Within r2SCAN, TbOsGa3 (Pm-3m) is found to have a middle principal plasma frequency normalised by the highest of 1, a planar-surface α_s of 48 %, a visible light transmittance of a film 10 nm thick of 21 %, a plasmonic figure of merit −ε′/ε″ at 300 nm of 0.00, a reflectivity R(λ = 300 nm) of 46 % and a difference in %R between polarizations (λ = 300 nm) of 0 points.
Within r2SCAN+U, Ho2NiMnO6 (P21/c) is found to have a r2SCAN+U BTE phonon MFP at 50% thermal conductivity accumulation at 300 K of 72.6 nm and a relative weight of four-phonon processes in the scattering of heat-conducting phonons at 300 K (r2SCAN+U Boltzmann transport) of 7.2 %.
MgCdTeS (R3m) was studied in r2SCAN+rVV10, where its r2SCAN phonon thermal conductivity in the a direction at 300 K from Boltzmann transport theory equals 7.84 W/m-K, its phonon thermal conductivity along b at 300 K from r²SCAN Boltzmann transport calculations equals 7.84 W/m-K, its lattice thermal conductivity along the c axis at 300 K (BTE, r2SCAN) equals 5.22 W/m-K, its Λ_50 at 300 K (phonon BTE, r2SCAN) equals 25.7 nm, its average lattice thermal conductivity κ_L at 300 K without isotope scattering (Boltzmann transport equation, r2SCAN) equals 7.17 W/m-K and its r2SCAN BTE 4ph share of heat-carrying phonon scattering at T = 300 K equals 23.3 %.
Within fully quasi-harmonic phonons in HSE06 (with r2SCAN's k-mesh correction), GaAlN2 (P3m1) is found to have a HSE06 fully quasi-harmonic mean linear CTE at 300 K of 3.3 10⁻⁶/K.
Within r2SCAN+rVV10, Pt3Ag2 (R-3m) is found to have a modulus of rigidity (G) of 64 GPa and a Young modulus of 173 GPa.
Within r2SCAN+rVV10, AgZn2AlSe4 (I-4) is found to have a ΔH_f of -0.75 eV/atom.
Within r2SCAN, CuRuO4 (Cmmm) is found to have a highest magnetic moment on any atom of 0.65 μ_B, a magnetization of 0.00 T, an abs(P(E_F)) of 0.00 % and a ferromagnetic stabilization energy relative to the lowest competing magnetic order of -33 meV per magnetic atom.
Within G0W0 from r2SCAN, Fe2P-type Pd2Ge is found to have an excited-electron lifetime at 2 eV from one-shot GW of 17.1 fs, an inelastic mean free path (IMFP) of 2 eV electrons from G₀W₀ of 10.7 nm, an inelastic mean free path (IMFP) of 5 eV electrons from G₀W₀ of 2.0 nm, an inelastic lifetime τ of 2 eV holes in the G0W0 approximation of 17.5 fs and an inelastic scattering length of holes at 2 eV in the G0W0 approximation of 1.7 nm.